With r2SCAN, we obtain for a (202̄1)-oriented surface of PbAgY in P6̄2m, #189 a surface energy σ of 0.96 J/m².
With r2SCAN, we obtain for a (0001)-oriented surface of Fe₃Zr₂Ge in P6₃/mmc, #194 a surface energy σ of 2.25 J/m².